Computed values

Formula; Space group; System; Method; Lattice thermal conductivity along the a axis within a single 100 nm grain [W/m·K]; κL along b in a single 100 nm grain [W/m·K]; Intragrain lattice thermal conductivity along c for a grain size of 100 nm [W/m·K]
Ba₄ZrO₆; R3̄c; temperature: 300 K; DFT (r2SCAN); 1.4; 1.4; 2.3
CeS₂; Pnma; temperature: 600 K; DFT (r2SCAN); 1.3; 1.0; 1.4